the reaction CH$_2$NH* → CH$_2$* + NH* on Si-terminated PtSi(011) (axes b < a < c) was studied in rev-vdW-DF2, where its d(C–N) at the transition state for the bond being cleaved equals 2.61 angstrom, its magnitude of the TS imaginary frequency with the slab atoms held fixed equals 234 1/cm, its transition-state net Bader charge of the adsorbate equals -1.74 e and its zero-point energy correction to the forward activation energy equals -0.16 eV. CH$_3$NH* dissociation into CH$_3$* and NH* on Ru(10-15) was studied in rev-vdW-DF2, where its d(C–N) at the transition state for the bond being cleaved equals 1.98 angstrom, its magnitude of the TS imaginary frequency with the slab atoms held fixed equals 579 1/cm, its transition-state net Bader charge of the adsorbate equals -0.46 e and its zero-point energy correction to the forward activation energy equals -0.14 eV. Within rev-vdW-DF2, CH$_2$N* -> CH$_2$* + N* on γ-TiAl(110) with Al termination is found to have a d(C–N) at the transition state for the bond being cleaved of 2.00 angstrom, a magnitude of the TS imaginary frequency with the slab atoms held fixed of 446 1/cm, a transition-state net Bader charge of the adsorbate of -2.68 e and a zero-point energy correction to the forward activation energy of -0.09 eV. the reaction CNH* → NH* + C* on Ir(111) was studied in rev-vdW-DF2, where its d(C–N) at the transition state for the bond being cleaved equals 1.74 angstrom, its magnitude of the TS imaginary frequency with the slab atoms held fixed equals 455 1/cm, its transition-state net Bader charge of the adsorbate equals -0.75 e and its zero-point energy correction to the forward activation energy equals -0.03 eV. the surface reaction CCN_ads → C2_ads + N_ads on single-crystal Rh(211) was studied in rev-vdW-DF2, where its d(C–N) at the transition state for the bond being cleaved equals 1.78 angstrom, its magnitude of the TS imaginary frequency with the slab atoms held fixed equals 458 1/cm, its transition-state net Bader charge of the adsorbate equals -1.10 e and its zero-point energy correction to the forward activation energy equals -0.05 eV. CH$_2$NH$_2$* dissociation into CH$_2$* and NH$_2$* on Mo(111) was studied in rev-vdW-DF2, where its d(C–N) at the transition state for the bond being cleaved equals 2.07 angstrom, its magnitude of the TS imaginary frequency with the slab atoms held fixed equals 391 1/cm, its transition-state net Bader charge of the adsorbate equals -0.73 e and its zero-point energy correction to the forward activation energy equals -0.11 eV. the reaction CNH* → NH* + C* on Ni/Si-terminated NiSi(010) (axes b < a < c) was studied in rev-vdW-DF2, where its d(C–N) at the transition state for the bond being cleaved equals 2.06 angstrom, its magnitude of the TS imaginary frequency with the slab atoms held fixed equals 274 1/cm, its transition-state net Bader charge of the adsorbate equals -2.33 e and its zero-point energy correction to the forward activation energy equals -0.06 eV. scission of surface-bound CH$_3$NH$_2$ into surface-bound CH$_3$ and NH$_2$ on the Co/Si termination of CoSi$_2$(110) was studied in rev-vdW-DF2, where its d(C–N) at the transition state for the bond being cleaved equals 1.96 angstrom, its magnitude of the TS imaginary frequency with the slab atoms held fixed equals 632 1/cm, its transition-state net Bader charge of the adsorbate equals -0.30 e and its zero-point energy correction to the forward activation energy equals -0.14 eV. Within rev-vdW-DF2, scission of surface-bound CH$_3$CH(CH$_3$)NCH into surface-bound CH$_3$CH(CH$_3$)N and CH on the Al/Ni termination of NiAl(110) is found to have a d(C–N) at the transition state for the bond being cleaved of 1.87 angstrom, a magnitude of the TS imaginary frequency with the slab atoms held fixed of 442 1/cm, a transition-state net Bader charge of the adsorbate of -1.82 e and a zero-point energy correction to the forward activation energy of -0.07 eV. Within rev-vdW-DF2, the reaction CN* → C* + N* on Si-terminated IrSi(011) (axes b < a < c) (remark: the barrier may be too low, as DFT didn't follow the whole path) is found to have a d(C–N) at the transition state for the bond being cleaved of 2.56 angstrom, a magnitude of the TS imaginary frequency with the slab atoms held fixed of 150 1/cm, a transition-state net Bader charge of the adsorbate of -1.52 e and a zero-point energy correction to the forward activation energy of -0.07 eV. *CH$_2$N → *CH$_2$ + *N on theta-CuAl$_2$(001) (Al-terminated) was studied in rev-vdW-DF2, where its d(C–N) at the transition state for the bond being cleaved equals 2.20 angstrom, its magnitude of the TS imaginary frequency with the slab atoms held fixed equals 374 1/cm, its transition-state net Bader charge of the adsorbate equals -2.78 e and its zero-point energy correction to the forward activation energy equals -0.09 eV. CNH(ads) → NH(ads) + C(ads) on mixed-terminated (Co/Si) CoSi(100) was studied in rev-vdW-DF2, where its d(C–N) at the transition state for the bond being cleaved equals 2.09 angstrom, its magnitude of the TS imaginary frequency with the slab atoms held fixed equals 305 1/cm, its transition-state net Bader charge of the adsorbate equals -1.82 e and its zero-point energy correction to the forward activation energy equals -0.02 eV.